Formula; Space group; System; Method; Remark; Largest shift of a host atom [Å]
Cu₂In₃Ga; No. 115; neutral O at an interstitial site, 24-site supercell; r²SCAN; -; 0.432
LaAu₅Ga₂Sn; No. 123; neutral Au vacancy defect (8-fold site), 36-site supercell; r²SCAN; -; 0.275
Rb₃VCO₈; No. 8; neutral O vacancy defect (site 5 of 6), 26-site supercell; HSE; -; 0.829
Sn₂SSe₂Te; No. 12; neutral interstitial Se, 24-site supercell; r²SCAN; -; 2.414
Ba2CdTe3; Pnma; neutral Te vacancy (site 3 of 3), 48-atom cell; r²SCAN; -; 0.997
hexagonal KLiSO₄; -; neutral O vacancy defect (2-fold site), 42-site supercell; r²SCAN; -; 0.343
BaYB₁₂; No. 225; neutral interstitial Y, 56-site supercell; r²SCAN; -; 1.176
Nb₂MoAl₃N₆; No. 156; neutral H at an interstitial site, 48-site supercell; r²SCAN; doubtful: the cells may differ in a second way, such as a distortion that only some of them made, so their differences needn't come from the stated change; 0.189
C₃Se₂Cl₄; No. 11; neutral Cl-on-Se antisite defect, 36-site supercell; r2SCAN+D3(BJ); -; 0.654
Pb2SnS2Se; P1; neutral Sn interstitial, 36-atom cell; HSE; -; 0.871
In₃N₂P; No. 9; neutral interstitial P, 36-site supercell; r²SCAN; -; 1.095
Mn₆N; No. 12; neutral Mn vacancy defect, 28-site supercell; r²SCAN; doubtful; 0.257
ZrIn₆; No. 225; neutral He at an interstitial site, 28-site supercell; r²SCAN; -; 0.026
HfGe₅N₈; No. 166; neutral H at an interstitial site, 28-site supercell; r²SCAN; -; 0.332
K2CuBr3; Pnma; neutral K interstitial, 48-atom cell; r²SCAN; -; 0.485
BaPdP; No. 198; neutral interstitial P, 24-site supercell; r²SCAN; -; 0.647
Ga₂GeBi; No. 122; neutral Ar at an interstitial site, 32-site supercell; GGA-PBEsol; -; 2.309
CaNi₄Sb₂; No. 136; neutral H at an interstitial site, 28-site supercell; r²SCAN; -; 0.097
cubic CsCdCl₃; No. 221; neutral interstitial Cs, 40-site supercell; r²SCAN; -; 1.556
K₂CrOF₅; No. 15; neutral He at an interstitial site, 36-site supercell; r²SCAN; -; 0.052
Ba₄Pd₃; No. 220; neutral interstitial Ba, 28-site supercell; r²SCAN; -; 3.041
AuCu₂Sn₃; No. 164; neutral O at an interstitial site, 36-site supercell; r²SCAN; -; 0.365
Ba₆SSe₃Te₂; No. 12; neutral interstitial Ba, 36-site supercell; r²SCAN; -; 0.725
Fr₂PdSe₂; No. 71; neutral interstitial Se, 40-site supercell; HSE; -; 0.868